Calculated properties

DFT (PBEsol) gives Ba₃Zr₂Te₇ (space group I4/mmm, tetragonal) a DOS within ~0.4 eV of EF of 0.224 states/eV per atom.

PET-MAD-S 1.6 (machine-learned potential) gives Hf₆AlSiC₄ (space group P6̄m2, hexagonal) (remark: without LO-TO splitting) a top zone-centre optical mode of 611 cm-1.

DFT-LDA gives TiNbS3Te (space group P3m1) (on the lattice of TiReS3Te) a DOS within ~0.2 eV of EF of 0.751 states/eV per atom.

PET-MAD-S 1.6 (machine-learned potential) predicts that ordered ZrSi₀.₈₇₅Ge₀.₁₂₅ (space group C2/m, monoclinic) has a wavenumber of the lowest-lying optical phonon at the Brillouin zone centre (negative if imaginary) of -117.2 cm-1.